Computed values

tetragonal FePd₁₂Ag₃ in P4/mmm, tetragonal
functional: DFT (r2SCAN)
resistivity times mean free path along worst axis: 10.8 ×10⁻¹⁶ Ω m²
spin polarisation of current: 42 %

tetragonal Sc₄Ge₂C in I4/mmm, tetragonal
functional: DFT (r2SCAN)
colour CIELAB (L*): 75
colour CIELAB (a*): -1
colour CIELAB (b*): 6
colour CIELAB (C*): 6

rhombohedral FrSeF₆ in R3̄m, rhombohedral
functional: DFT (r2SCAN)
electron mass (in the ab plane): 6.3 m_e
electron mass (along c): 7.7 m_e

cubic RhPtAuIn in F4̄3m, cubic, Au-197 Moessbauer spectrometry
functional: DFT (r2SCAN)
quadrupole splitting (Au): 0.00 mm/s

tetragonal NiZnSi in P4/nmm, tetragonal
functional: DFT (r2SCAN)
electrons per atom (filled shells, Ni 3d): 8.9
band centre from the Fermi level (filled shells, Ni 3d): -2.54 eV
electrons per atom (filled shells, Zn 3d): 9.9
band centre from the Fermi level (filled shells, Zn 3d): -7.57 eV
electrons per atom (filled shells, Si 3p): 3.5
band centre from the Fermi level (filled shells, Si 3p): -3.93 eV

monoclinic Ba₄EuPd₃O₁₂ in C2/m, monoclinic
functional: DFT (r2SCAN)
electrons per atom (filled shells, Ba 5p): 5.9
band centre from the Fermi level (filled shells, Ba 5p): -11.10 eV
electrons per atom (filled shells, Eu 5d): 1.5
band centre from the Fermi level (filled shells, Eu 5d): -2.93 eV
electrons per atom (filled shells, Eu 4f): 6.1
band centre from the Fermi level (filled shells, Eu 4f): -1.40 eV

rhombohedral KSmTe₂ in R3̄m, rhombohedral
functional: r²SCAN+rVV10 shifted to the HSE06 gap
refractive index at long wavelengths: 2.50
electronic permittivity: 6.25
refractive index at 589 nm: 2.81
birefringence at long wavelengths: 0.179
birefringence at 589 nm: 0.326
onset of direct absorption at 1 per μm: 2.77 eV

Bi2IrO6 in Pc
functional: DFT (r2SCAN)
mean Bader basin volume (Bi): 17.3 Å³
mean Bader basin volume (Ir): 10.8 Å³
mean Bader basin volume (O): 11.9 Å³